Calculated properties

| Crystal | System | Functional | Remark | Result |
|---|---|---|---|---|
| an extra Ca atom in fluorosilicate glass (SiOF) with 7% F | charge 0, mean over cells' lowest sites | r2SCAN+rVV10 on r2SCAN geometries | not checked against measurements; the glass is a bond-switching model | dissolution energy relative to bulk Ca -0.68 eV; solution energy (atomic Ca reference) -2.91 eV |
| nitrogen substituting for oxygen in amorphous gallium zinc oxide with Ga:Zn = 1:5 | oxygen position formerly bound to gallium (1.84 Å) and zinc (1.96, 2.06, 2.15 Å), electron chemical potential at the CBM, atomic references ½N₂ and ½O₂ | HISS | a learned potential made the glass; not checked against measurements, and a related check on crystals missed; a single hole may be bound too weakly; one site in one model | defect formation energy, q = 0 4.80 eV |
| OH-terminated amorphous HfO₂ (6.7 OH nm⁻²) | reaction O-H* + MoOF4 → O-MoOF3* + HF, 1.19 nm² periodic slab, gas held at 10 Pa | transition-state theory on HSE06-D3(BJ)//r2SCAN+rVV10 | r2SCAN+rVV10 missed its lab check on sticking probabilities; one patch of a glass that a learned potential made; the products lie above the transition state; the saddle covers only part of the step | lg(k_rev/s⁻¹), T = 250 °C 12.2; log10 of the probability of reaction per gas-surface collision at 250 °C 0.0 |
| a-InGaZnO (In:Ga:Zn = 2:1:3) | Ga atom (bonded to 4 O at 1.83 to 1.87 Å), quenched structure 1, no defects | r2SCAN with semicore states | such values missed their lab check; a learned potential made the glass | gallium-71 quadrupolar coupling C_Q 13.3 MHz |
| gas-phase reaction MnBr2 → MnBr + Br | - | a collision-limit estimate on PBE0-D3(BJ) | not checked against measurements | log10 of an upper bound on the high-pressure rate constant in s⁻¹ at 200 °C -25.1; log10 of an upper bound on the high-pressure rate constant in s⁻¹ at 300 °C -17.8; log10 of an upper bound on the high-pressure rate constant in s⁻¹ at 400 °C -12.7 |
| O adsorbed on clean Cu(110), coverage 22.3 nm⁻² | periodic surface cell, 0.72 nm² in area | r2SCAN+rVV10 | a rebuilt layer, which a real surface needn't reach; from a provisional projection; r2SCAN+rVV10's magnetism here may be an artefact | ⟨ICOHP⟩ of intact Cu–Cu back bonds, before modification, surface Cu sites taking up 1 added O -0.84 eV; average back-bond ICOHP to Cu after surface modification (unbroken bonds, surface Cu with 1 added O) -0.75 eV |
| the reaction SiCl2CH3* → SiClCH3* + Cl* on Si-terminated NbSi2(10-12) | - | harmonic transition-state theory on r2SCAN+rVV10//rev-vdW-DF2 | the same calculation in rev-vdW-DF2 missed its lab check on barriers | log₁₀ of the forward rate constant kf (s⁻¹) at 200 °C 9.3; log₁₀ of the forward rate constant kf (s⁻¹) at 300 °C 9.9; log₁₀ of the forward rate constant kf (s⁻¹) at 400 °C 10.3; log10 of the reverse reaction rate per site in s⁻¹ at unit coverages and 300 °C 5.9 |
| bare WC(0001), ending in W | etch step HBr(g) → Br (on 3 W) + H (on 3 W) (HBr breaking its H-Br bond), 0.88 nm² cell | r2SCAN+rVV10 | not checked against measurements; no saddle was found | ΔE‡ relative to the initial state 0.00 eV |
| surface reaction CH₃CH₂CH₃_ads → CH₃CH₂CH₂_ads + H_ads on single-crystal Ni(111) | - | rev-vdW-DF2 | - | dTS(C-H), breaking bond 1.61 Å; TS imaginary mode frequency with a frozen slab (absolute value) 853 cm-1; net Bader charge on the adsorbate in the activated complex -0.11 e; E_ZPE(TS) − E_ZPE(IS) -0.16 eV |
| loss of one Br atom from adsorbed Al(C₂H₅)₂Br to the surface, forming Al(C₂H₅)₂* and Br*, on Al-terminated Al₃Ti(110) | - | harmonic transition-state theory on optB88-vdW//rev-vdW-DF2 | the same calculation in rev-vdW-DF2 missed its lab check on barriers; only an estimate, as no saddle converged; a reactant or product has no intact minimum | log10 of the reverse reaction rate per site in s⁻¹ at unit coverages and 300 °C 11.7 |
| isolated system of one neutral fluorine atom and one neutral gold atom | lowest electronic state found, unrestricted calculation | scalar-relativistic r2SCAN | - | expectation value of S² at a separation of 0.25 Å 0.00; expectation value of S² at a separation of 0.3 Å 0.00; expectation value of S² at a separation of 0.35 Å 0.00; expectation value of S² at a separation of 0.4 Å 0.00; expectation value of S² at a separation of 0.45 Å 0.00; expectation value of S² at a separation of 0.5 Å 0.00 |
| melt-quenched amorphous InGaZnO₄ (quench rate 3 K/ps) | O atom (bonded to 2 In, 1 Ga and 1 Zn; 3.14 Å from the defect) at an O vacancy holding one H (charge +1; as H on metal; the missing O was bonded to 3 In; nearest metals In at 1.9 Å, In at 2.2 Å, In at 2.3 Å, Ga at 2.9 Å and Ga at 3.5 Å) | DFT-r2SCAN | not checked against measurements; a learned potential made the glass; without the cell's charged background, about 0.2 eV higher per unit of positive charge; with the core hole its sign may differ | O 1s BE shift (initial state only) vs. mean O BE of the defect-free film 0.30 eV; change in the atom's initial-state O 1s binding energy on introducing the defect 0.08 eV |